DFT-r2SCAN predicts that ZnCdGe2As4 (space group No. 82) has a calculated VBM–CBM gap of 0.33 eV.

MACE-MPA-0 (machine-learned potential) gives a neutral H interstitial in Cs4IrPtF12 (space group P-3m1) (36-atom cell, from the pure elements) a formation energy of -0.34 eV.